Crystal & Space group & Theory & Remark & Highest zone-center phonon frequency [cm⁻¹] \\
\hline
Hg2 Se1 Te3 Zn2 & No. 156 & Stillinger-Weber (force field) & without LO-TO splitting & 272 \\
O4 Pb2 Ta1 & No. 139 & PBEsol & without LO-TO splitting & 572 \\